{"formula": "TaNi6Zn5", "sg": "Cmmm", "xc": "r²SCAN", "interband contribution to ε2 at 3 eV": 15, "interband contribution to ε2 at 5 eV": 8.7}
{"formula": "Y3NiRh2", "sg": "P4/mmm", "xc": "r²SCAN", "interband contribution to ε2 at 0.5 eV": 77, "interband contribution to ε2 at 0.75 eV": 47, "interband contribution to ε2 at 1 eV": 28, "interband contribution to ε2 at 1.25 eV": 18, "interband contribution to ε2 at 1.5 eV": 13, "interband contribution to ε2 at 2 eV": 8.8}
{"formula": "ordered Ba0.5Sr0.5CuGe", "sg": "P-3m1", "xc": "r²SCAN", "interband contribution to ε2 at 0.5 eV": 12, "interband contribution to ε2 at 0.75 eV": 9.8, "interband contribution to ε2 at 1 eV": 19, "interband contribution to ε2 at 1.25 eV": 23, "interband contribution to ε2 at 1.5 eV": 16, "interband contribution to ε2 at 2 eV": 10}
{"formula": "Be3Co", "sg": "I4/mmm", "xc": "r²SCAN", "interband contribution to ε2 at 0.5 eV": 4.6, "interband contribution to ε2 at 0.75 eV": 6.4, "interband contribution to ε2 at 1 eV": 17, "interband contribution to ε2 at 1.25 eV": 18, "interband contribution to ε2 at 1.5 eV": 17, "interband contribution to ε2 at 2 eV": 24}
{"formula": "AuCoIr2La6", "sg": "R3", "xc": "r²SCAN", "interband contribution to ε2 at 3 eV": 13, "interband contribution to ε2 at 5 eV": 6.4}
{"formula": "LaZn4", "sg": "Cmcm", "xc": "r²SCAN", "interband contribution to ε2 at 3 eV": 8.0, "interband contribution to ε2 at 5 eV": 8.5}
{"formula": "Y6Al2N", "sg": "Fm-3m", "xc": "r²SCAN", "interband contribution to ε2 at 0.5 eV": 50, "interband contribution to ε2 at 0.75 eV": 44, "interband contribution to ε2 at 1 eV": 12, "interband contribution to ε2 at 1.25 eV": 25, "interband contribution to ε2 at 1.5 eV": 26, "interband contribution to ε2 at 2 eV": 19}
{"formula": "V4MoFe3", "sg": "Pmmm", "xc": "r²SCAN", "interband contribution to ε2 at 3 eV": 24, "interband contribution to ε2 at 5 eV": 9.8}